DFT results

Q: What does HSE06 on r2SCAN geometries give for a Zn atom (bonded to 4 O; 2.86 Å from the defect) at interstitial H (charge +1; as a hydroxyl; nearest metals Zn at 2.4 Å, Zn at 2.5 Å, Zn at 2.6 Å, Zn at 2.8 Å and Zn at 2.8 Å) in gallium zinc oxide (amorphous, 1 Ga per 5 Zn) (remark: such values missed their lab check; a learned potential made the glass)?
A: The ⁶⁷Zn quadrupolar coupling constant C_Q is 8.9 MHz.